Calculated properties

According to PBEsol, tetragonal Mo<sub>5</sub>Ti<sub>25</sub>N<sub>29</sub> (P4/m, no. 83) has an atomic volume of 9 Å³ per atom.